compound  symmetry  system  functional  remark  base-10 logarithm of the number of vacancies per host atom needed to bind half of the phosphorus atoms at 100 °C  base-10 logarithm of the number of vacancies per host atom needed to bind half of the phosphorus atoms at 400 °C  base-10 logarithm of the number of vacancies per host atom needed to bind half of the phosphorus atoms at 800 °C
tantalum mononitride  P-62m, #189  P bound to the N vacancy  r2SCAN+rVV10 on rescaled r2SCAN geometries  not checked against measurements; the small cell strains the interstitial, raising its energy  -56.3  -31.0  -19.3
Ta2N  P-31m  P trapped at a vacancy of Ta  r²SCAN  not checked against measurements; the lowest interstitial has a host atom off its site, which may take a high barrier to reach; in the undisturbed crystal it would dissolve less, bind to vacancies more strongly and perhaps move faster  -32.8  -18.4  -11.8